| Formula | Space group | Case | Functional | Remark | Result |
|---|---|---|---|---|---|
| rock-salt scandium monoselenide | - | (110)-plane biaxial strain: -0.75% | SevenNet-l3i5 (machine-learned potential) | without LO-TO splitting | highest phonon wavenumber at q = 0 (without LO–TO splitting) 238 1/cm |
| Ti3HfAl2C2 (titanium hafnium aluminum carbide) | P3m1 | - | WC | - | N(E) within ~0.2 eV of E_F 0.340 states/eV per atom |